Within r²SCAN, AuHfMoZr [P4/nmm] is found to have a total magnetic moment per atom of 0.00 μB per atom.
CrSn4Ti2 [C2/m] was studied in r²SCAN, where its total magnetic moment per atom equals 0.01 μB per atom.
Within GGA-PBEsol, B6N14Nb33 [P321] is found to have a total magnetic moment per atom of 0.00 μB per atom.
Within r²SCAN, TiNb4S8 [P63/mmc] is found to have a total magnetic moment per atom of 0.01 μB per atom.
O5Ti4 [I4/m] was studied in r2SCAN+U, where its total magnetic moment per atom equals 0.00 μB per atom.
GeZr [Cmcm] was studied in r²SCAN, where its total magnetic moment per atom equals 0.00 μB per atom.
Within r²SCAN, NbTi2V [Fm-3m] is found to have a total magnetic moment per atom of 0.41 μB per atom.
VTe2 [P-1] was studied in r2SCAN+rVV10, where its total magnetic moment per atom equals 0.66 μB per atom.